DFT results

r²SCAN run on MoC (P-6m2), Au migration by the vacancy mechanism, on C's site, paired with a vacancy of C finished: Bader charge of Au (at the transition state) = -0.79 e, magnetic moment of Au (at the transition state) = 0 μB, relaxation volume (at the transition state) = 18.8 Å³, shortest Au-Mo distance (at the transition state) = 2.39 Å, shortest Au-C distance (at the transition state) = 2.84 Å